First-principles data

gaseous HfF4(OMe2), name: (dimethyl ether)tetrafluorohafnium; ωB97X-D3(BJ); maximum F-Hf-O angle: 180 deg